DFT results

Formula  Case  Method  Remark  Result
low-density non-crystalline InGaZnO4 (mass density 5.24 g/cm³)  Ga atom (neighbours O at 1.82, 1.84, 1.87 and 1.89 Å; nearest metal Zn at 3.11 Å), defect-free, quenched sample 7  r²SCAN ΔSCF  not checked against measurements; a learned potential made the glass  Ga 2p core-level shift (CLS) from the mean Ga binding energy in the pristine film 0.08 eV
β-gallium sesquioxide  fluorine–aluminum complex (F_{O}–Al_{Ga}), charge +1, on the Ga site with 6 O at 1.94 to 2.07 Å and the O site with 3 Ga at 1.84 to 1.94 Å, atom: Ga with 3 O at 1.80 to 1.82 Å and 1 F at 1.95 Å, 2.0 Å from the defect  PBEsol ΔSCF on r²SCAN geometries  such values missed their lab check, which had only other elements  Ga 2p core-level shift relative to the same site in the perfect crystal 0.97 eV; Ga 2p binding energy minus its site-averaged value in the defect-free lattice 1.04 eV
gallium mononitride  gallium antisite on the nitrogen site, charge -2, atom: Ga with 4 Ga at 2.18 Å, part of the defect  HSE06 ΔSCF on r²SCAN geometries  such values missed their lab check, which had only other elements  Ga 2p core-level binding energy shift from the defect-free crystal -3.59 eV